HSE06 run on near-interface Cu_Ga plus H in an a-Al₂O₃/a-InGaZnO₄ stack, 1.9 Å into the a-InGaZnO₄ from interface 1 (remark: one site in one model; this method missed its lab check) finished: isotropic hyperfine coupling constant A_iso of the 63Cu nucleus with the most spin density, charge state 0 = -367.4 MHz